Compound & System & Functional & Remark & Result \\
\hline
4H-SiC (P63mc) with Tl on 1.56% of the Si sites (7.6×10²⁰ cm⁻³) & periodic array of neutral dopants, site beside 4 C (hexagonal), at the undoped r2SCAN lattice, site symmetry 3m, no spin-orbit coupling & LAK on r²SCAN geometries & not checked against measurements; another form is close in energy, and other methods may prefer it & magnetic moment per dopant atom 0.98 μ_B; spin magnetic moment at the Tl site 0.07 μ_B; magnetic moment on the atoms neighboring Tl 0.28 μ_B \\
γ-InSe:N (R3m) with 6.25% of Se replaced by N (1.1 × 10^21 cm^-3) & bulk layered crystal, periodic array of neutral dopants, site beside 3 In (in its layer's upper half, along z), at the undoped r2SCAN+rVV10 lattice, site symmetry 3m, no spin-orbit coupling & r²SCAN on r²SCAN+rVV10 geometries & not checked against measurements; another form is close in energy, and other methods may prefer it; its carriers are neither clearly free nor bound & magnetic moment per dopant atom 0.99 μ_B; spin magnetic moment at the N site 0.44 μ_B; magnetic moment on the atoms neighboring N -0.02 μ_B \\
Al-substituted 4H-SiC (P63mc, dopant concentration 3.8×10²⁰ cm⁻³, 0.781% of C positions) & periodic array of neutral dopants, site beside 4 Si (quasi-cubic), at the undoped r2SCAN lattice, site symmetry 3m, no spin-orbit coupling & LAK on r²SCAN geometries & not checked against measurements; another form is close in energy, and other methods may prefer it & magnetic moment per dopant atom 1 μ_B; spin magnetic moment at the Al site 0.14 μ_B; magnetic moment on the atoms neighboring Al 0.20 μ_B \\
InGaZnO$_{4}$ (space group R3m) doped with 1.4×10²¹ cm⁻³ Ta on 11.1% of the Zn sites & crystal with Ga and Zn in separate layers, periodic array of neutral dopants, at the undoped r2SCAN lattice, site symmetry m, no spin-orbit coupling & r²SCAN & not checked against measurements; another form is close in energy, and other methods may prefer it & magnetic moment per dopant atom 1.04 μ_B; spin magnetic moment at the Ta site 0.70 μ_B; magnetic moment on the atoms neighboring Ta 0.02 μ_B \\